First-principles data

Crystal  Symmetry  Case  measured  Functional  Result
aluminum trifluoride  Pm-3m  zinc at the aluminum position, Zn doping level: 25%  undoped AlF3 (R-3c): band gap 11.0 eV (approximate value)  PBEsol  calculated largest eigenvalue gap in the neighborhood of the Fermi level 6.957 eV; calculated energy gap between occupied and unoccupied states 0.000 eV
CrF2  P21/c  (010) surface, 6.9 Å film  -  PBE+U  calculated band gap Eg 1.36 eV
As2 In3 P1 (11-20) surface  P3m1  t_film = 8.6 Å  -  PBE  surface formation energy 0.47 J/m^2
Al2 O5 Zr1  Cmcm  -  -  SevenNet-0 (machine-learned potential)  cell volume per atom 11.6 A^3/atom